Crystal & Space group & System & Theory & Remark & Result \\
\hline
InGaPAs & R3m & germanium-on-arsenic substitution (next to 4 Ga), 1-in-8 replacement & SevenNet-l3i5+D3(BJ) (machine-learned potential) & - & ΔE_sub 0.8 eV \\
Nb2CN(11-20) slab & R-3m & film 7.8 angstroms in thickness & PBE & - & electronic density of states near the Fermi level (within about 0.2 eV) 0.402 states/eV per atom \\
Cd2MoWO8 & P2 & - & r2SCAN & - & a 5.056 angstrom; b-axis length 5.899 angstrom; lattice parameter c 5.073 angstrom \\
potassium bismuthate & R-3 & - & mBJ & - & electron band mass 0.77 mₑ \\
Zn7S4Se2Te & R3m & gallium-on-zinc substitution (site 5 of 7), 1-in-21 replacement & r2SCAN+D4 & - & ΔE_sub 1.8 eV \\
InSbS2Te & - & 2D sheet & PBEsol & doubtful & E_vac − E_VBM 6.0 eV \\
rhombohedral BiAlO3(11-20) slab & - & film 8.1 angstroms in thickness & r2SCAN & - & surface energy γ 1.3 J m⁻² \\
WMoC(001) slab & P21212 & film 18.1 angstroms in thickness & PET-MAD-S 1.6 (machine-learned potential) & - & surface energy γ 3.4 J m⁻² \\
SnS2 & I-42d & - & PBE & - & cell volume per atom 31 Å3/atom \\
PbSn2O3 & P21/m & bismuth-on-tin substitution (site 2 of 2), 1-in-8 replacement & r2SCAN & - & electronic density of states near the Fermi level (within about 0.4 eV) 0.084 states/eV per atom \\
chalcopyrite copper aluminum disulfide & - & gallium-on-aluminum substitution, 1-in-8 replacement & PET-OMat-S (machine-learned potential) & - & ΔE_sub 1.0 eV \\
magnesium phosphide & P-3m1 & neutral vacant magnesium site (6-fold site), supercell of 30 atoms, under magnesium-rich conditions & MS2 & doubtful: it includes the strain energy of another functional's geometry & formation energy 3.6 eV \\
CaBe2CS(11-20) slab & P3m1 & film 6.9 angstroms in thickness & PBEsol & - & E_vac − E_VBM 3.5 eV \\
Sc2Te3 & - & sheet & PBEsol & - & E_vac − E_VBM 5.4 eV \\
ScInO3 & R3c & - & PBE & - & electron band mass 0.40 mₑ \\
PbCdTe2(11-20) slab & R-3m & film 8.8 angstroms in thickness & WC & - & CBM depth below vacuum 4.2 eV \\